First-principles data

Formula	Case	Method	Remark	Computed mean energy of the second-lowest minority-spin impurity band in the gap (above the valence band edge) [eV]	Computed bottom of the second-lowest minority-spin impurity band in the gap (above the valence band edge) [eV]	Computed top of the second-lowest minority-spin impurity band in the gap (above the valence band edge) [eV]	Filling of the second-lowest minority-spin impurity band in the gap [%]	Share on In of the second-lowest minority-spin impurity band in the gap [%]	Share on In's neighbors of the second-lowest minority-spin impurity band in the gap [%]
diamond (Fd-3m) with In on 1.56% of the C sites (2.8×10²¹ cm⁻³)	periodic array of neutral dopants, at the undoped r2SCAN lattice, no spin-orbit coupling	LAK on r2SCAN geometries	not checked against measurements; the valence band edge is ill-defined	1.12	0.97	1.40	52	26	36